{"compound": "amorphous HfO2 with 6.7 OH per nm²", "system": "reaction [CHO2]* + Hf(NMe2)4 → NMe2* + [CHO2]Hf(NMe2)3* (Hf(NMe2)4 = tetrakis(dimethylamido)hafnium) at a full inhibitor layer of HCOOH (bound by HCOOH + OH* → CHO2* + H2O; 6.7 per nm²), less one molecule per cell,, 1.19 nm² cell", "method": "r2SCAN+rVV10", "remark": "not checked against measurements; one patch of a glass that a learned potential made", "reaction energy (from the separated reactants to the adsorbed products) [eV]": -1.75}